Computed values

Calculations on TiSiGe (001) (space group P2/c, No. 13) (8.4 Å film) with DFT-PBEsol yield a surface energy of 2.0 J/m². With PBEsol+D3(BJ), we obtain for a neutral Cs vacancy defect (v_Cs) in Cs₂LuAgCl₆ (space group Fm3̄m, No. 225) (40-atom cell) (remark: doubtful: the moment doesn't fit the electron count, so bands are partly filled on this k-mesh) a calculated widest gap near the Fermi level of 3.475 eV and a calculated gap between filled and empty levels of 0.000 eV.